Computed values

According to transition-state theory on optB88-vdW//r2SCAN+rVV10 (no better than guessing on published processes), the initial uptake of tricarbonyl(trimethylenemethane)ruthenium after the inhibitor aniline (100 Pa; a full layer wherever it stays) on clean C54 TiSi2(001) versus amorphous SiO2 with 4.1 OH groups per nm² (p_precursor = 10 Pa) (remark: r2SCAN+rVV10 missed its lab check on sticking probabilities; first steps on ideal surfaces, not a film's selectivity; one patch of a glass that a learned potential made; the reference surface relaxed to a lower form; the slab has a lower form; this approach missed its lab check on selectivity; uptake on TiSi2(001) is rough) has a log₁₀ of the uptake selectivity ratio, TiSi2(001) over SiO2, at 150 °C of -43.2.